First-principles data

Task: estimate the BLYP result for the neutral Ta vacancy (Vac_{Ta}) (14-fold site) in VTa3 in P2/m (-0.8% equibiaxial strain in (001) ∥ cubic {211}, supercell size: 32 atoms, μ at the Ta-rich limit) (remark: doubtful: it includes the strain energy of another functional's geometry).
Answer: defect formation energy 1.3 eV

Task: estimate the DFT-PBEsol result for As replacing Se (As_{Se}) in a sheet of WSeS (with 25% arsenic).
Answer: thickness excluding van der Waals radii 3.410 Å, ⟨d⟩ from the doped site to its 3 NNs 2.563 Å and relative variation of the area per atom -0.517 %